First-principles data

B2GP-PLYP-D3(BJ)//ωB97X-D3(BJ) predicts that ion-pair production in the gas phase (e + TeO2Br2 → TeOBr2⁺ + O⁻ + e) (remark: not checked against measurements) has a thermochemical threshold Eth(0 K) of 10.72 eV.
PBE0-D3(BJ)//ωB97X-D3(BJ) gives the gas-phase dissociative ionization e⁻ + hmds → (CH3)2SiNSi(CH3)3 + CH3⁺ + 2 e⁻ (parent molecule: bis(trimethylsilyl)aminyl radical) (remark: not checked against measurements) a thermochemical threshold Eth(0 K) of 11.68 eV.
r²SCAN-D4//ωB97X-D3(BJ) gives the gas-phase ion-pair formation e⁻ + SiMe2(iPr) → SiMe2⁻ + iPr⁺ + e⁻ (remark: not checked against measurements) a thermochemical threshold Eth(0 K) of 9.17 eV.
ωB97M-V//ωB97X-D3(BJ) predicts that the gas-phase dissociative electron attachment e⁻ + SH(OEt) → S(OEt) + H⁻ (remark: not checked against measurements) has a thermochemical threshold Eth(0 K) of 2.49 eV.
CCSD(T)//ωB97X-D3(BJ) gives the gas-phase dissociative ionization e⁻ + NHEt → C2H5⁺ + NH + 2 e⁻ (parent molecule: ethylaminyl radical) (remark: not checked against measurements) a thermochemical threshold Eth(0 K) of 11.38 eV.
B2GP-PLYP-D3(BJ)//ωB97X-D3(BJ) predicts that the gas-phase dissociative ionization e⁻ + HfF3(OH) → HfF3 + OH⁺ + 2 e⁻ (remark: not checked against measurements) has a thermochemical threshold Eth(0 K) of 18.73 eV.
PBE0-D3(BJ)//ωB97X-D3(BJ) gives the dissociative attachment process e + RuClBr3 → Cl + RuBr3⁻ in the gas phase (remark: not checked against measurements) a thermochemical threshold Eth(0 K) of -1.13 eV.
PBE0-D3(BJ)//ωB97X-D3(BJ) gives the gas-phase dissociative ionization e⁻ + SiMe2(NEt2) → SiMe(NEt2)⁺ + CH3 + 2 e⁻ (remark: not checked against measurements) a thermochemical threshold Eth(0 K) of 9.37 eV.
PBE0-D3(BJ)//ωB97X-D3(BJ) predicts that the gas-phase dissociative ionization e⁻ + MeSO3H → SO2(OH) + CH3⁺ + 2 e⁻ (parent molecule: methanesulfonic acid) (remark: not checked against measurements) has a thermochemical threshold Eth(0 K) of 13.19 eV.
ωB97M-V//ωB97X-D3(BJ) gives the dissociation of an isolated IrCl4 molecule into IrCl3 and Cl⁻ upon capture of a free electron (remark: not checked against measurements) a thermochemical threshold Eth(0 K) of -1.50 eV.
B2GP-PLYP-D3(BJ)//ωB97X-D3(BJ) predicts that dissociative ionization of gaseous VO(OH)2 by electron impact to give VO(OH) + OH⁺ + 2 e⁻ (remark: not checked against measurements) has a thermochemical threshold Eth(0 K) of 17.81 eV.
ωB97M-V//ωB97X-D3(BJ) predicts that the gas-phase dissociative electron attachment e⁻ + SiF2(OiPr) → SiF(OiPr) + F⁻ (remark: not checked against measurements) has a thermochemical threshold Eth(0 K) of 0.96 eV.
r²SCAN-D4//ωB97X-D3(BJ) gives the gas-phase dissociative electron attachment e⁻ + Mo(NtBu)(NH2)2 → Mo(NH2)2⁻ + NtBu (remark: not checked against measurements; a ground state's spin is unsure) a thermochemical threshold Eth(0 K) of 4.04 eV.
PBE0-D3(BJ)//ωB97X-D3(BJ) predicts that the gas-phase dissociative electron attachment e⁻ + ScCl2(SMe) → ScCl2 + SMe⁻ (remark: not checked against measurements) has a thermochemical threshold Eth(0 K) of 2.05 eV.
B2GP-PLYP-D3(BJ)//ωB97X-D3(BJ) gives dissociative electron capture by gaseous GeH2(SiH3) to form the GeH2⁻ anion and neutral SiH3 (remark: not checked against measurements) a thermochemical threshold Eth(0 K) of 1.09 eV.
ωB97M-V//ωB97X-D3(BJ) gives the gas-phase dissociative ionization e⁻ + LiBr → Li + Br⁺ + 2 e⁻ (remark: not checked against measurements) a thermochemical threshold Eth(0 K) of 15.89 eV.
B2GP-PLYP-D3(BJ)//ωB97X-D3(BJ) predicts that the gas-phase dissociative ionization e⁻ + AlMe2(SMe) → AlMe(SMe)⁺ + CH3 + 2 e⁻ (remark: not checked against measurements) has a thermochemical threshold Eth(0 K) of 9.86 eV.
PBE0-D3(BJ)//ωB97X-D3(BJ) predicts that the gas-phase ion-pair formation e⁻ + PhNO2 → C6H4NO2⁺ (SMILES O=[N+]([O-])c1[c]cccc1) (rearranged) + H⁻ + e⁻ (parent molecule: nitrobenzene) (remark: not checked against measurements) has a thermochemical threshold Eth(0 K) of 11.73 eV.
r²SCAN-D4//ωB97X-D3(BJ) gives the gas-phase dissociative electron attachment e⁻ + GaMe2(OH) → GaMe2 + OH⁻ (remark: not checked against measurements) a thermochemical threshold Eth(0 K) of 2.92 eV.
PBE0-D3(BJ)//ωB97X-D3(BJ) predicts that the dissociation of an isolated SiH2BrI molecule into SiHBrI and H⁻ upon capture of a free electron (remark: not checked against measurements) has a thermochemical threshold Eth(0 K) of 2.94 eV.
CCSD(T)//ωB97X-D3(BJ) gives the gas-phase dissociative electron attachment e⁻ + AlMe(OSiMe3) → Al(OSiMe3) + CH3⁻ (remark: not checked against measurements) a thermochemical threshold Eth(0 K) of 1.28 eV.
PBE0-D3(BJ)//ωB97X-D3(BJ) gives dissociative electron attachment to gas-phase Cr(OH) giving Cr⁻ + OH (remark: not checked against measurements) a thermochemical threshold Eth(0 K) of 3.15 eV.
B2GP-PLYP-D3(BJ)//ωB97X-D3(BJ) predicts that the gas-phase dissociative ionization e⁻ + GeCl3(OiPr) → GeCl2(OiPr)⁺ + Cl + 2 e⁻ (remark: not checked against measurements) has a thermochemical threshold Eth(0 K) of 11.62 eV.
PBE0-D3(BJ)//ωB97X-D3(BJ) predicts that the gas-phase dissociative ionization e⁻ + Mo(CO)5(PMe3) → Mo(CO)5 + PMe3⁺ + 2 e⁻ (remark: not checked against measurements) has a thermochemical threshold Eth(0 K) of 9.65 eV.